r²SCAN+rVV10 predicts that a slab model of the monoclinic ZrO2 (001) surface (P21/c, free-standing, 6 cation layers) (2×1 cell, bare, doped with 1 N for O and 1 F for O per 54 Å² cell, dopants in the outermost cation layer) (remark: this method missed its lab check) has an energy of segregation from the center of the slab (negative if exothermic) of -0.805 eV per N.